An In atom (neighbours O at 2.09, 2.17, 2.18, 2.19 and 2.25 Å; nearest metal Ga at 3.06 Å; 3.38 Å from the defect) at interstitial H (charge +1; as a hydroxyl; nearest metals Ga at 2.4 Å, Ga at 2.5 Å, In at 2.6 Å, Ga at 2.7 Å and In at 3.0 Å) in a-InGaZnO (In:Ga:Zn = 1:2:1) was studied in HSE06 on r²SCAN geometries (remark: such values missed their lab check, which had only other elements; a learned potential made the glass; the sign means little, as η is near 1), where its ¹¹⁵In nuclear quadrupole coupling constant (C_Q) equals -249 MHz and its quadrupolar asymmetry parameter ηQ equals 0.98.

Within harmonic transition-state theory on rev-vdW-DF2, the reaction Ir(C2H4)2(acac)* → Ir(C2H4)(acac)* + C2H4* on Ir(111) precovered with 23.0 B per nm² (1.61 nm² cell, acac: acetylacetonate) (remark: this method missed its lab check on clean surfaces' barriers; the layer has a lower arrangement that the search missed; the search may have missed a lower arrangement of the layer; DFT didn't follow the whole path; may be too fast, as any rise to the separated fragments isn't counted) is found to have a log10 of the forward rate constant in s⁻¹ at 200 °C of 2.9, a log10 of the forward rate constant in s⁻¹ at 300 °C of 4.4, a log10 of the forward rate constant in s⁻¹ at 400 °C of 5.5 and a log10 of the reaction probability per gas-surface collision at 300 °C of 0.0.